First-principles data

At the PBEsol level, BaSrFe2O6 in Fm-3m shows a magnetic moment of 0.69 μB/atom.
At the LDA level, Ge₂MoSiO₆ in R3 shows a magnetic moment of 0.20 μB/atom.
According to OFR2, RhAu in Fddd has a magnetic moment of 0.46 μB/atom.
According to PBEsol, MgVO₃ in Cmcm (-1% uniaxial strain along [001]) has a magnetic moment of 0.20 μB/atom.
At the r²SCAN+rVV10 level, BaMnFeP2 in I-4m2 (remark: doubtful: the cells may be in different spin or electronic states, so their differences needn't come from the stated change) shows a magnetic moment of 1.04 μB/atom.
According to HSE12s, L12 MnNi₃ in Pm-3m (-2% uniaxial strain along [110]) has a magnetic moment of 1.79 μB/atom. In experiments on unstrained MnNi3 (Cu3Au type, Pm-3m), the saturation moment per atom is 1.1 μB (0 K, ordered).
According to rev-vdW-DF2, LiIn3Mn4Sn4 in I4mm has a magnetic moment of 1.09 μB/atom.
At the HSEsol level, Hg2CuTi-type Ti₂CoSi (remark: doubtful) shows a magnetic moment of 0.75 μB/atom.